Simulation summary

r²SCAN+U with spin-orbit coupling gives FeTaO4 (space group I41md) a θ_cant of 0.00 degrees and a weak ferromagnetic component of the moment per magnetic ion of 0.000 μ_B.
r²SCAN+U with spin-orbit coupling gives FeMoF₆ (iron molybdenum fluoride) (space group P2/c, no. 13) a θ_cant of 0.48 degrees and a weak ferromagnetic component of the moment per magnetic ion of 0.036 μ_B.
r²SCAN+U with spin-orbit coupling gives rhombohedral FeF3 (space group R-3c) a θ_cant of 0.43 degrees and a weak ferromagnetic component of the moment per magnetic ion of 0.038 μ_B.
r²SCAN+U with spin-orbit coupling predicts that Sr₂CrOsO₆ (strontium chromium osmium oxide) (space group P4/mcc, no. 124) has a θ_cant of 2.00 degrees and a weak ferromagnetic component of the moment per magnetic ion of 0.086 μ_B.
r²SCAN+U with spin-orbit coupling predicts that MnTiO3 (space group R3c) has a θ_cant of 0.07 degrees and a weak ferromagnetic component of the moment per magnetic ion of 0.006 μ_B.